First-principles data

[r2SCAN] In2MoO6 (No. 136), (101) surface: γ_surf = 0.88 J/m²
[r2SCAN] AuCs3Pb4 (No. 59): volume per atom = 45.7 Å³ per atom
[r²SCAN+rVV10] Sb2Sc3 (No. 129): E_f = -1.00 eV/atom
[HSE06] Ba3Fe2O6 (No. 14): calculated band gap = 4.46 eV
[r2SCAN] ThCu2Ga3 (P6/mmm): E_f = -0.40 eV/atom
[r²SCAN+rVV10] dolomite-type SrSn(BO3)2 (R-3), (10-14) surface (remark: about 0.9 eV more on a face of like energy): semilocal electron affinity χ = E_vac − E_C = 2.38 eV, ionization potential (semilocal DFT) = 7.02 eV
[r2SCAN] O9Ta2Zn4 (No. 165): hole polaron level above the VBM = 0.93 eV, hole self-trapping energy = 0.24 eV
[r2SCAN] Cu2CoF9 (P-3m1) (remark: the magnetic order is undecided): magnetic moment per atom = 0.00 μB per atom